Calculated properties

At the HSE12 level, Ru2PtAl3 (P4/mmm) shows a density of states within about 0.2 eV of the Fermi energy of 0.174 states/eV per atom.
At the PBEsol level, monoclinic NbSn2Te4 (No. 12) shows an E_f of -0.18 eV per atom.
According to LDA+U, rhombohedral AlCr2O6Sc (No. 146) (+1.6% axial strain in the [0001] direction) has a magnetic moment of 0.60 μB/atom.
According to r2SCAN+D3(BJ), C10H5ClO3 (P-1) (at 6 GPa) has a calculated energy band gap of 2.32 eV.
According to PBEsol, tetragonal NiRu2Ti (No. 123) (remark: without LO-TO splitting) has a highest optical phonon frequency at Γ of 267 cm-1.
At the r2SCAN level, orthorhombic Co3CuZr8 (No. 21) (ε_biax = -0.5% in the (010) plane) shows an a of 5.374 Å, a b-axis lattice constant of 9.159 Å, a c-axis lattice parameter of 8.945 Å, a density of 7.317 g/cm3, a ⟨dNN⟩ of 2.692 Å and a d_min(Zr–first shell) of 2.650 Å.
According to r2SCAN, AlGaNb2O8 (Cm) (-0.5% uniaxial strain along [001]) has an E(ε) − E(0) of 0.261 meV per atom and a σ (uniaxial, tension positive) of -1.212 GPa.
According to LDA, trigonal NbPt4Se8Te2 (No. 156) has a density of states within about 0.4 eV of the Fermi energy of 0.356 states/eV per atom.
According to HSE06, trigonal BiCsHIn (No. 156) (ε_biax = +1% in the (0001) plane) has a lattice strain perpendicular to the (0001) planes of -0.847 %.
At the LDA level, Ti2In3 (P4/m) shows a density of states within about 0.2 eV of the Fermi energy of 0.628 states/eV per atom.
According to GLLB-SC, trigonal HfSe6Zr2 (No. 163) (ε_biax = +2% in the (0001) plane) has an average electron effective mass of 0.64 m_0.
According to PET-OMAD-S (machine-learned potential), orthorhombic nickel trialuminide (NiAl3) (No. 47) (ε_biax = -0.8% in the (001) plane) has a lowest zone-centre optic mode frequency (negative when imaginary) of 116.7 cm-1.
According to r2SCAN, tetragonal germanium diselenide (GeSe2) (No. 122) (ε_biax = +0.8% in the (001) plane) has a harmonic mean of the directional hole effective masses of 0.515 m_0, an E(ε) − E(0) of 0.163 meV per atom and an average in-plane normal stress (+ tensile, − compressive) of 0.117 GPa.
At the GFN1-xTB (tight binding) level, SiGe5 (P21/m) shows a volume of 23.9 Å³ per atom.
At the r2SCAN level, tetragonal AsLaPRu2 (No. 107) shows an E_f of -1.02 eV per atom.
At the r2SCAN level, Ti2Pd3NiGe3 (Amm2) (-2.25% biaxial strain in the (001) plane) shows a density of states within about 0.2 eV of the Fermi energy of 0.853 states/eV per atom, an E(ε) − E(0) of 11.96 meV per atom and an average in-plane normal stress (+ tensile, − compressive) of -5.555 GPa.